DFT results

the gas-phase dissociation MoSF → MoS + F by B2GP-PLYP-D3(BJ)//ωB97X-D3(BJ) (remark: not checked against measurements) -> bond dissociation energy D_0 5.73 eV
Si solute at the CSL-matched Mo(110)‖Ru(0001) interface, Γ = 1/1.05 atoms/nm², 15:16 interface supercell, twisted by 24.7°, Ru lattice strained 3% and 0.9% by RPBE (remark: not checked against measurements; an idealized interface, with no sites tried inside the Ru) -> segregation energy at the most stable site, relative to a substitutional site in bulk Mo (negative = favorable segregation) -0.58 eV
organosilicate glass (SiCOH) with CH3/Si = 2/3 (Si27C18O45H54 model), one N2 molecule, diffusion bottleneck in a single cell, its center 1.8 Å from the closest atom of the guest-free glass, closest contact d(N–H) = 2.45 Å by r2SCAN+rVV10 (remark: the glass is a bond-switching model; the gas only turns or shifts at the saddle; the top is approximate, as no saddle converged) -> hop distance over the barrier 0.1 Å, maximum net host-atom displacement Δr_max for the jump 0.6 Å, energy barrier for that single jump from its higher-energy side at coarser settings 0.20 eV, activation energy for that single hop out of the deeper well (coarser computational settings) 0.20 eV
tantalum(IV) carbide (TaC) (No. 225), silver diffusion by exchange with a vacancy, on the C sublattice, in a pair with one C vacancy by RPBE on r2SCAN geometries (remark: the same calculation in r2SCAN missed its lab check) -> diffusion activation energy at constant vacancy concentration 2.96 eV